reconstructed NH2- and NH-terminated amorphous Si3N4 surface with 6.9 HCl/nm² added, recoil ejection of SiCl2 from the surface, kick along the outward normal to the group SiCl2 as a whole, which has 2 Si-N bonds to the surface and whose Si lies 4.09 Å below the highest atom, 1.16 nm² cell at 0 K
functional: DFT (r2SCAN)
remark: a learned potential made the glass
mean length of its Si-N bonds to the surface before the kick: 1.71 angstrom
mean internal Si-Cl bond length of the group before the kick: 2.05 angstrom
net charge of the group from Bader analysis before the impulse: 1.47 e
initial Bader charge of the Si recoil atom: 2.98 e
average net atomic charge (Bader) per N atom bonded to it before the recoil is applied: -2.01 e